Simulation summary

When the (10-10) surface of Ti3Mn3SiAs2 (P-62m) (ending in Ti over As) is calculated with r2SCAN, the site-projected magnetic moment of the outermost Ti atoms is 1.18 μB and the site-projected magnetic moment of the outermost Mn atoms is 3.58 μB.